Simulation summary

We ran DFT (r2SCAN) on Nb substituting for Hf in a stack of amorphous HfO₂ sandwiched between TiN(001) electrodes (2.1 Å from the electrode's outer plane at interface 1, at a site bonded to 1 N + 5 O, 8.6×10¹³ per cm²) (remark: one site in one model; only its sign was checked against measurements) and found that its electron barrier shift (positive for an increase in effective work function) is 0.10 eV.